| crystal | symmetry | method | energy of formation [eV/atom] | observed |
|---|---|---|---|---|
| K3Pb2USe6 | C2/m | r2SCAN+rVV10 | -1.27 | - |
| K4Ta2S11 | P-1 | r2SCAN+rVV10 | -1.10 | - |
| ErCoGa | Pnma, No. 62 | DFT-r2SCAN | -0.49 | - |
| Ga2RuBr8 | C2/m | r2SCAN+rVV10 | -0.73 | - |
| Ag2ZnAuCl6 | P1, No. 1 | r2SCAN+rVV10 | -0.76 | - |
| Co(SO4)2 | P1, No. 1 | r2SCAN+U | -1.20 | - |
| RbHg2TiBr8 | P-1, No. 2 | r2SCAN+U+rVV10 | -1.06 | - |
| Ba2Cu2P2Te2O13 | C2/c, No. 15 | r2SCAN+U | -2.14 | - |
| IrPd5Al6 | Immm | DFT-r2SCAN | -0.90 | - |
| C14H9ClN4O2 | P21, No. 4 | r2SCAN+rVV10 | 0.03 | - |
| Ba6AuIn2N | P21/c, No. 14 | DFT-r2SCAN | -0.56 | - |
| EuBr2 | P-3m1, No. 164 | r2SCAN+rVV10 | -2.27 | EuBr2 (tetragonal, P4/n): formation enthalpy = -719.6 kJ/mol (298.15 K) |
| Pd4PtSn | Cmmm, No. 65 | DFT-r2SCAN | -0.32 | - |
| Na2HoPuTe4 | P2/m, No. 10 | r2SCAN+rVV10 | -1.46 | - |
| VMoB3 | Cmcm | DFT-r2SCAN | -0.66 | - |
| AuSeO4 | P-1, No. 2 | r2SCAN+rVV10 | -0.36 | - |
| ordered Sr1.5Ca0.5NiWO6 | P1, No. 1 | r2SCAN+U | -2.62 | - |
| YAgGa | Imm2, No. 44 | DFT-r2SCAN | -0.57 | - |
| V3WCr2 | P4/mmm, No. 123 | DFT-r2SCAN | 0.01 | - |
| Hf4C2TeS | P-6m2 | DFT-r2SCAN | -1.20 | - |
| UNi2SiC | Cmcm, No. 63 | DFT-r2SCAN | -0.48 | - |
| GdAuSn | P63mc, No. 186 | DFT-r2SCAN | -0.88 | - |
| Ca2Pd4GaSi3 | P-4m2 | DFT-r2SCAN | -0.78 | - |
| Na6GeBr8 | Fm-3m, No. 225 | r2SCAN+rVV10 | -1.55 | - |
| KTlSO4 | P21/m, No. 11 | DFT-r2SCAN | -1.69 | - |
| Sc2Zn | Cmcm, No. 63 | DFT-r2SCAN | -0.25 | - |
| SrAu5 | P6/mmm | DFT-r2SCAN | -0.48 | - |
| BaTeSe | C2, No. 5 | r2SCAN+rVV10 | -1.50 | - |
| Na2PrHoSe4 | P2/m, No. 10 | r2SCAN+rVV10 | -1.96 | - |
| Ba(OH)2·H2O | Pmc21, No. 26 | r2SCAN+rVV10 | -1.65 | Ba(OH)2(H2O) (phase not stated): formation enthalpy = -298.4 kcal/mol, or -1.617 eV/atom (298 K) |
| Ba2Sc2Sb2P | I4/mmm | r2SCAN+rVV10 | -1.31 | - |
| LaCoIn4 | Pmma, No. 51 | DFT-r2SCAN | -0.33 | - |